At the HISS level, H_i point defect near the interface of a-HfO2 on a-SiO2 (d = 0.8 Å from interface 1 into a-SiO2, bonding: 1 O (q = +1), 1 Hf (q = -1)) (remark: one site in one model; includes a wider rearrangement of the stack; not converged with the cell's size; the same calculation in HSE06 missed its lab check) shows a Fermi level above the amorphous HfO2 VBM at which charge states +1 and -1 have equal formation energy of 4.27 eV.

According to HISS, an O vacancy near the interface of amorphous HfO2 on amorphous Al2O3 (3.1 Å into the amorphous Al2O3 from interface 2, at a site bonded to 3 Al) (remark: one site in one model; a metastable level in HSE06; the same calculation in HSE06 missed its lab check) has a Fermi level above the amorphous HfO2 VBM at which charge states +1 and 0 have equal formation energy of 4.19 eV.